First-principles data

| Formula | Symmetry | Theory | Largest spin moment on one atom [μB] |
|---|---|---|---|
| N2 V1 Zr1 | #164 | HSE06 | 1.199 |